Computed values

Sn2Ge8Se5STe4 (Amm2) by r2SCAN => average distance between each S atom and its closest neighbour 2.398 angstrom
InAlTe2S (Cm) by r2SCAN+D3(BJ) => average distance between each S atom and its closest neighbour 2.310 angstrom, average distance between each Te atom and its closest neighbour 2.614 angstrom
InAlTeS2 (Cm) by r2SCAN+D3(BJ) => average distance between each S atom and its closest neighbour 2.265 angstrom, average distance between each Te atom and its closest neighbour 2.617 angstrom
triclinic AgZnPS3O (P1) by PBEsol => average distance between each S atom and its closest neighbour 2.062 angstrom
monoclinic Sn2SiS4 (Cm) by HSE06 => average distance between each S atom and its closest neighbour 2.126 angstrom
monoclinic Cu2C2N2SeS (Cm) by HSE06 => average distance between each S atom and its closest neighbour 1.659 angstrom, average distance between each Se atom and its closest neighbour 1.815 angstrom
monoclinic LiH3S2 (C2/m) by HSE06+D3 => average distance between each S atom and its closest neighbour 1.354 angstrom
monoclinic PbSn3SeS3 (Cm) by r2SCAN+rVV10 => average distance between each S atom and its closest neighbour 2.589 angstrom, average distance between each Se atom and its closest neighbour 2.796 angstrom
monoclinic Cs2CaZn2SeS3 (Cm) by HSE06 => average distance between each S atom and its closest neighbour 2.340 angstrom, average distance between each Se atom and its closest neighbour 2.525 angstrom